## Ti4AlSb (C2/m), (110) surface, 6.8 Å film
DFT (PBEsol) results
vacuum work function: 3.56 eV

## Pb3SeTe2 (C2/c), (010) surface, 20.2 Å film
DFT (r2SCAN) results
ionization energy: 4.77 eV

## CoAg2Cu (Pmm2), Mn substituting for Cu, 12.5% Mn
DFT (r2SCAN) results
remark: doubtful: the cells may be in different spin or electronic states, so their differences needn't come from the stated change
mean density of states in a window of roughly ±0.4 eV centred on EF: 0.405 states/eV per atom
near-EF spin polarization: -30.49 %
total spin moment per cell: 19.51 Bohr magnetons

## Ga₄Ir₂Sc₃, (001)-cut slab, film thickness ~14 Å, plane indexed on the ordered lattice
hybrid DFT (HSE06) results
theoretical band gap Eg: 0.00 eV

## Se₃V₂ (010) (P2₁/m), 8.2 Å slab
DFT (r2SCAN) results
vacuum work function: 4.97 eV

## Br₆MgRbSb (112̄0) (P312), 10.6 Å slab
DFT (PBEsol) results
E_vac − E_CBM: 3.95 eV

## CuIn₄Ni, (101)-cut slab, ~7 Å thick ({111} of the parent cubic lattice), outermost In replaced by Au
HISS results
mean density of states in a window of roughly ±0.2 eV centred on EF: 0.321 states/eV per atom

## GaIn₆Sb₇ (C2/m), Sn_{In} center (site 1 of 3), 1 out of 18
DFT (r2SCAN) results
cell length a: 14.06 Å
b: 4.282 Å
c lattice constant: 12.89 Å
⟨d⟩ from the doped site to its 6 NNs: 3.050 Å
lattice volume change on a per-atom basis: 0.144 %